Simulation summary

[DFT (r2SCAN)] theta-phase CuAl2, (112)[1-10] symmetric tilt GB, Co on Cu site, substitutional at a Cu site 0.6 Å from the GB plane, one solute per 0.83 nm² (remark: not checked against measurements; the solute relaxes over 1 Å off that site): E_seg relative to a substitutional site in bulk CuAl2 (negative if bound) = 0.10 eV
[DFT (r2SCAN)] Cl substituting for Al at the coincidence interface of Al-terminated θ-CuAl2(001) with O-terminated α-quartz SiO2(0001), substituting at the Al site of greatest compression, areal density one solute per 1.08 nm², 3:5 cell matching, rotation angle 15°, SiO2 in-plane strains of 3.5% and -0.4% (remark: not checked against measurements; an idealized interface, with no sites tried inside the SiO2; the partner has distorted; the solute relaxes over 1 Å off that site): E_seg relative to a substitutional site in bulk CuAl2 (negative if bound) = -2.22 eV
[DFT (r2SCAN)] S substituting for Al at the metastable form of the coincidence interface of Al-terminated θ-CuAl2(001) with N-terminated WC-type TaN(0001), substituting for Al 2.0 Å from the interface plane, one solute atom per 1.08 nm², matched at 3:15 surface cells, rotated by 15°, TaN strained by 0.1% and -3.7% (remark: not checked against measurements; an idealized interface, with no sites tried inside the TaN; the clean interface may be only metastable; a lower structure may exist; the solute relaxes over 1 Å off that site): E_seg relative to a substitutional site in bulk CuAl2 (negative if bound) = -0.70 eV
[DFT (PBEsol)] Si substituting for Cu at the coincidence interface of Al-terminated θ-CuAl2(001) with TiN(001), Γ = 1/0.72 atoms/nm², 1:4 interface supercell, twisted by 0°, TiN lattice strained 0.3% and 0.3% (remark: not checked against measurements; an idealized interface, with no sites tried inside the TiN): energy change on moving the solute from a substitutional site in bulk CuAl2 to the most stable segregation site = 0.38 eV
[RPBE+D4] P substituting for Cu at the coincidence interface of Al-terminated θ-CuAl2(001) with two sheets of graphene, area per solute 1.08 nm², commensurate at 3:20 surface cells, twist angle of 15°, in-plane strains of 3.5% and -0.4% in the graphene (remark: not checked against measurements; an idealized interface, with no sites tried inside the graphene; the solute relaxes over 1 Å off that site): energy change on moving the solute from a substitutional site in bulk CuAl2 to the most stable segregation site = -0.51 eV